DFT (PBEsol) gives the band of the Si-O stretch of OH bonded to Si (the higher in wavenumber of 2 such; one mode per cell) at the reacting site after the step O-SiMe3* + SiH2(NEt2)2 → O-SiH2(NEt2)* + SiMe3(NEt2) (earlier: SiMe3(NMe2) binds at O-H and loses NMe2 as HNMe2) on hydroxylated (101) face of α-cristobalite SiO2 with 4.9 OH nm⁻² present as single silanols (1.6 nm² supercell) (remark: such values missed their lab check in r2SCAN+rVV10; the product may have lower forms) a harmonic vibrational wavenumber ν̃ of 954 cm^-1.